Q: What does HSE06 give for Ta on Al's site in wurtzite AlN (P63mc) (charge +1, spin 1/2, about Cs symmetry, nucleus: Al with 4 N at 1.88 to 1.91 Å, 3.26 Å from the atom with the most spin)?
A: The quadrupole coupling constant CQ(²⁷Al) is 2.07 MHz, the electric field gradient asymmetry parameter is 0.58, the net unpaired spin inside the atomic Voronoi polyhedron is 0.013 electrons, the site-projected net spin of s character (PAW sphere) is 0.003 electrons, the p contribution to the site's PAW-sphere spin magnetisation is 0.005 electrons and the d-projected spin magnetization within the atom's PAW sphere is 0.002 electrons.